ωB97X-D3(BJ) gives gaseous Cr(CO)5(OH2)⁻ (doublet, in loosely held pieces, anion of: aquapentacarbonylchromium) a minimum Cr-C distance of 1.815 Å.
ωB97X-D3(BJ) predicts that gaseous Cr(CO)5(N2) (name: pentacarbonyl(dinitrogen)chromium) has a shortest centre–ligand Cr–C bond distance of 1.876 Å, a maximum centre-to-ligand Cr–C distance of 1.914 Å, a central atom–ligand distance d(Cr–N) of 2.021 Å, a θ_min(C–Cr–C) of 89 degrees, a max. bond angle C-Cr-C of 179 degrees and a smallest angle subtended at chromium by its carbon and nitrogen neighbours of 91 degrees.